DFT results

r2SCAN meta-GGA run on monoclinic zirconia in P21/c, No. 14, diffusion of interstitial beryllium, path: the lowest for long-range travel along one line, charge +2 (remark: it may have changed its form; not checked against measurements) finished: energy barrier to migration with the cell volume changed hydrostatically by +1.5% = 0.546 eV, activation energy for migration under -2% biaxial strain in the (001) plane = 0.566 eV